* Ba3GeAs (P21/m): r²SCAN+rVV10 n(As 4s) per atom summed over filled states 1.8, occupied As 4s band center relative to the Fermi level -9.82 eV, n(As 4p) per atom summed over filled states 4.9, occupied As 4p band center relative to the Fermi level -1.92 eV
* SrAg2SnSe2S2 (C2): r²SCAN+rVV10 n(Ag 4d) per atom summed over filled states 9.8, DOS-weighted average of E − E_VBM over occupied Ag 4d states -4.46 eV, n(Sn 5s) per atom summed over filled states 1.2, DOS-weighted average of E − E_VBM over occupied Sn 5s states -9.70 eV, n(Sn 5p) per atom summed over filled states 2.0, n(Se 4p) per atom summed over filled states 4.8
* V5Zn2C3 (R-3m): DFT-r2SCAN n(V 3d) per atom summed over filled states 3.9, occupied V 3d band center relative to the Fermi level -2.67 eV, n(Zn 3d) per atom summed over filled states 9.9, occupied Zn 3d band center relative to the Fermi level -6.89 eV, n(C 2p) per atom summed over filled states 3.3, occupied C 2p band center relative to the Fermi level -4.63 eV
* Mg2CuAu4In (R-3m): DFT-r2SCAN n(In 5p) per atom summed over filled states 2.9, occupied In 5p band center relative to the Fermi level -3.81 eV
* KMnF4·H2O (C2/c): r²SCAN+U n(K 3p) per atom summed over filled states 6.0, DOS-weighted average of E − E_VBM over occupied K 3p states -11.54 eV, n(Mn 3d) per atom summed over filled states 4.8, DOS-weighted average of E − E_VBM over occupied Mn 3d states -3.65 eV, n(O 2p) per atom summed over filled states 5.0, DOS-weighted average of E − E_VBM over occupied O 2p states -4.57 eV
* Pd3AuSn (Cmcm): DFT-r2SCAN n(Sn 5p) per atom summed over filled states 2.5, occupied Sn 5p band center relative to the Fermi level -4.01 eV
* BaMg5Al2 (Immm): DFT-r2SCAN n(Ba 5p) per atom summed over filled states 6.0, occupied Ba 5p band center relative to the Fermi level -13.82 eV, n(Al 3p) per atom summed over filled states 3.7, occupied Al 3p band center relative to the Fermi level -1.77 eV
* BaNp4O12 (C2/m): r²SCAN+U n(Ba 5p) per atom summed over filled states 5.9, DOS-weighted average of E − E_VBM over occupied Ba 5p states -11.10 eV, n(Np 6d) per atom summed over filled states 1.5, DOS-weighted average of E − E_VBM over occupied Np 6d states -3.75 eV, n(Np 5f) per atom summed over filled states 3.6, DOS-weighted average of E − E_VBM over occupied Np 5f states -1.89 eV
* Ba2AgSn3 (Fmmm): DFT-r2SCAN n(Ba 5p) per atom summed over filled states 6.0, occupied Ba 5p band center relative to the Fermi level -14.05 eV, n(Ag 4d) per atom summed over filled states 9.8, occupied Ag 4d band center relative to the Fermi level -5.08 eV, n(Sn 5s) per atom summed over filled states 1.5, occupied Sn 5s band center relative to the Fermi level -7.48 eV
* C4H6PtS6 (P21/c): r²SCAN+rVV10 n(Pt 5d) per atom summed over filled states 8.6, DOS-weighted average of E − E_VBM over occupied Pt 5d states -3.26 eV, n(C 2p) per atom summed over filled states 3.2, n(H 1s) per atom summed over filled states 0.6, DOS-weighted average of E − E_VBM over occupied H 1s states -6.18 eV, n(S 3p) per atom summed over filled states 4.1
* Ca2CrNb2O8 (P-1): r²SCAN+U n(Cr 3d) per atom summed over filled states 4.3, DOS-weighted average of E − E_VBM over occupied Cr 3d states -1.39 eV, n(Nb 4d) per atom summed over filled states 2.6, DOS-weighted average of E − E_VBM over occupied Nb 4d states -5.48 eV, n(O 2p) per atom summed over filled states 5.0, DOS-weighted average of E − E_VBM over occupied O 2p states -4.11 eV
* BaMnPoO6 (P312): DFT-r2SCAN n(Ba 5p) per atom summed over filled states 5.9, DOS-weighted average of E − E_VBM over occupied Ba 5p states -10.01 eV, n(Mn 3d) per atom summed over filled states 4.8, DOS-weighted average of E − E_VBM over occupied Mn 3d states -2.74 eV, n(Po 6p) per atom summed over filled states 1.3, DOS-weighted average of E − E_VBM over occupied Po 6p states -4.60 eV